Computed values

Compound, Symmetry, Case, Functional, Result
CuCd2GaTe4, I-42m, "temperature: 300, doping: 20", r2SCAN, "complexity factor (n-type, 10²⁰ carriers/cm³, 300 K) 2.1; thermoelectric power factor (PF) anisotropy ratio, best/worst axis, with electron doping optimized for the best axis (T = 300 K) 1.2; p-type N_v*K* at 300 K and a carrier density of 10²⁰ cm⁻³ 1.7; p-type PF_best/PF_worst at 300 K and the optimal doping for the best axis 1.0"
Cu2GeSSe2, Cc, "temperature: 300, doping: 20", r2SCAN, "complexity factor (n-type, 10²⁰ carriers/cm³, 300 K) 2.2; thermoelectric power factor (PF) anisotropy ratio, best/worst axis, with electron doping optimized for the best axis (T = 300 K) 1.4; p-type N_v*K* at 300 K and a carrier density of 10²⁰ cm⁻³ 3.4; p-type PF_best/PF_worst at 300 K and the optimal doping for the best axis 7.7; two-signed thermoelectric power at T = 300 K -7 μV/K"
HgNO2, P21/c, "temperature: 300, doping: 20", r2SCAN, "complexity factor (n-type, 10²⁰ carriers/cm³, 300 K) 1.3; thermoelectric power factor (PF) anisotropy ratio, best/worst axis, with electron doping optimized for the best axis (T = 300 K) 11.3; p-type N_v*K* at 300 K and a carrier density of 10²⁰ cm⁻³ 1.6; p-type PF_best/PF_worst at 300 K and the optimal doping for the best axis 11.9"
BeGeAs2, I-42d, "temperature: 300, doping: 20", r2SCAN, "complexity factor (n-type, 10²⁰ carriers/cm³, 300 K) 1.8; thermoelectric power factor (PF) anisotropy ratio, best/worst axis, with electron doping optimized for the best axis (T = 300 K) 2.1; p-type N_v*K* at 300 K and a carrier density of 10²⁰ cm⁻³ 2.6; p-type PF_best/PF_worst at 300 K and the optimal doping for the best axis 1.1"
MgMoN2, P63/mmc, "temperature: 300, doping: 20", r2SCAN, "complexity factor (n-type, 10²⁰ carriers/cm³, 300 K) 7.1; thermoelectric power factor (PF) anisotropy ratio, best/worst axis, with electron doping optimized for the best axis (T = 300 K) 1000; p-type N_v*K* at 300 K and a carrier density of 10²⁰ cm⁻³ 1.2; p-type PF_best/PF_worst at 300 K and the optimal doping for the best axis 3.2"
AuInSe2, I-42m, "temperature: 300, doping: 20", r2SCAN, "complexity factor (n-type, 10²⁰ carriers/cm³, 300 K) 0.8; thermoelectric power factor (PF) anisotropy ratio, best/worst axis, with electron doping optimized for the best axis (T = 300 K) 1.1; p-type N_v*K* at 300 K and a carrier density of 10²⁰ cm⁻³ 2.1; p-type PF_best/PF_worst at 300 K and the optimal doping for the best axis 5.7"
LiSbSr, Pnma, "temperature: 300, doping: 20", r2SCAN, "complexity factor (n-type, 10²⁰ carriers/cm³, 300 K) 2.9; thermoelectric power factor (PF) anisotropy ratio, best/worst axis, with electron doping optimized for the best axis (T = 300 K) 2.3; p-type N_v*K* at 300 K and a carrier density of 10²⁰ cm⁻³ 1.3; p-type PF_best/PF_worst at 300 K and the optimal doping for the best axis 1.4"
ScInTe3, Cmc21, "temperature: 300, doping: 20", r2SCAN, "complexity factor (n-type, 10²⁰ carriers/cm³, 300 K) 4.1; thermoelectric power factor (PF) anisotropy ratio, best/worst axis, with electron doping optimized for the best axis (T = 300 K) 369.2; p-type N_v*K* at 300 K and a carrier density of 10²⁰ cm⁻³ 1.0; p-type PF_best/PF_worst at 300 K and the optimal doping for the best axis 1.9"